zinc-blende HgTe(110) surface, 11.5 Å film / GGA-PBE / electron affinity (EA) 4.28 eV [measured: HgTe (F-43m): electron affinity = 5.5 eV]
Hg₃MgS₈Zn₄ [R3m] / GGA-PBEsol / heat of formation -0.62 eV/atom
ZnSiN2 [R3m], (11-20) surface, 6.1 Å film / HSE06@PBE / calculated VBM–CBM gap 2.85 eV
B₂Ru [Pmmn], Pd_{Ru} defect, 1 in 16 / SevenNet-0 (machine-learned potential) / energy of substitution 0.97 eV
Sn2GeSe6 [P-3m1], Nb substituting for Sn, 1 in 8 / rev-vdW-DF2 / energy of substitution -1.13 eV
ordered AlP₀.₅Sb₀.₅ [P3m1] / GGA-PBEsol / mean atomic volume 24.6 Å^3/atom
FeO₃Sb [R3m] / GGA-PBEsol / lattice parameter along the a axis 5.594 angstrom / unit-cell edge length c 7.020 angstrom
CrIP [R3m], two-dimensional structure, 3 layers / rev-vdW-DF2 / magnetic moment 0.67 Bohr magnetons per atom
C₂MoSi [P-4m2], Nb_{Mo} defect, 1 in 8 / r²SCAN / near-Fermi-level density of states (DOS, window half-width ≈ 0.4 eV) 0.615 states/eV per atom
Al₂InN₄Sc [Pm], Ge_{N} defect (next to 3 Al and 1 In), 1 in 16 / GGA-PBE / net spin magnetization integrated over the cell 1 Bohr magnetons / maximum atom-resolved spin moment 0.175 Bohr magnetons
Hf₂I₃P₃ [Pm] / PBE+D3(BJ) / mean atomic volume 24.9 Å^3/atom
AlAsNi₂(010) surface [Pmc2₁], 5.7 Å film / GGA-PBE / surface energy σ 0.84 J/m^2